First-principles data

Within revTPSS, anti-ThCr2Si2-type La2BiO2 is found to have a DOS within ~0.2 eV of E_F of 0.157 states/eV per atom.
ZrCu4Al in F-43m was studied in MS2, where its DOS within ~0.2 eV of E_F equals 0.582 states/eV per atom.
Hf4C2AsTe in P-6m2 was studied in BEEF-vdW, where its DOS within ~0.2 eV of E_F equals 0.307 states/eV per atom.
Mg2AuAg in Fm-3m was studied in DFT-LDA, where its DOS within ~0.2 eV of E_F equals 0.264 states/eV per atom and its average band velocity magnitude at E_F equals 12.80 10⁵ m/s.
Within MS-B86bl, Ta7Mo in P4/mmm is found to have a DOS within ~0.2 eV of E_F of 1.198 states/eV per atom.
Within rev-vdW-DF2, Sn3Se4Te2 in P-3m1 is found to have a DOS within ~0.2 eV of E_F of 0.335 states/eV per atom, a shear modulus (VRH average) of 10.95 GPa, a VRH Young's modulus of 28.78 GPa, an elastic modulus C11 of 65.66 GPa, an elastic modulus C12 of 22.80 GPa and an elastic modulus C13 of 22.20 GPa.
Within DFT-LDA, alpha-Ti (uniaxially strained by +2% along [0001]) is found to have a DOS within ~0.2 eV of E_F of 1.150 states/eV per atom, an average band velocity magnitude at E_F of 2.677 10⁵ m/s, a strain-induced change in total energy of 3.047 meV atom⁻¹ and a uniaxial stress σ (positive in tension) of 2.777 GPa.
La2AuSi3 in P-6m2 was studied in DFT (r2SCAN), where its DOS within ~0.2 eV of E_F equals 0.521 states/eV per atom, its ħω_p (directional average) equals 3.921 eV, its in-plane Drude plasma frequency equals 4.615 eV, its intraband plasma frequency ω_p (E ∥ c) equals 1.881 eV, its (ρλ)_avg over directions equals 18.12 10⁻¹⁶ Ω m² and its ab-plane ρ × λ equals 13.52 10⁻¹⁶ Ω m².
Y6Al2C in Fm-3m (on the lattice of Y6Al2O) was studied in DFT-LDA (remark: doubtful: the average over energy may be far from the value at the Fermi level itself, and can even change the other way), where its DOS within ~0.2 eV of E_F equals 0.658 states/eV per atom.
BaZn3Ga in I4mm was studied in DFT-LDA, where its DOS within ~0.2 eV of E_F equals 0.617 states/eV per atom.
L12 NbIr3 was studied in hybrid DFT (HSE06), where its DOS within ~0.2 eV of E_F equals 0.237 states/eV per atom and its average band velocity magnitude at E_F equals 8.210 10⁵ m/s.
CuGeSbTe in R3m (+3.6% [0001]/[11-20] shear strain) was studied in DFT (PBEsol), where its DOS within ~0.2 eV of E_F equals 0.208 states/eV per atom, its average band velocity magnitude at E_F equals 5.141 10⁵ m/s, its strain-induced change in total energy equals 2.336 meV atom⁻¹ and its stress in shear equals 0.776 GPa.
As measured, unstrained FeGe (hexagonal, P6/mmm) has an ordered moment of 1.7 μB (for Fe, neutron diffraction). Within hybrid DFT (HSE06), hexagonal FeGe in P6/mmm (-3.6% uniaxial strain along [1-100]) is found to have a DOS within ~0.2 eV of E_F of 0.301 states/eV per atom, a DOS spin polarization near E_F of -6.88 %, a maximum spin magnetic moment on a single atom of 2.890 Bohr magnetons, a strain-induced change in total energy of 12.92 meV atom⁻¹ and a uniaxial stress σ (positive in tension) of -7.516 GPa.
Within SG4, TaTiSi2C4 in P3m1 is found to have a DOS within ~0.2 eV of E_F of 0.290 states/eV per atom.
Within r2SCAN+rVV10, Sr3CuAg2As3 in R32 (ε_biax = -3% in the (10-10) plane, all other strains zero) is found to have a DOS within ~0.2 eV of E_F of 0.140 states/eV per atom, a strain-induced change in total energy of 20.32 meV atom⁻¹ and a mean in-plane stress (negative in compression) of -4.853 GPa.
ScSbS2 in C2/c was studied in HISS, where its DOS within ~0.2 eV of E_F equals 0.144 states/eV per atom.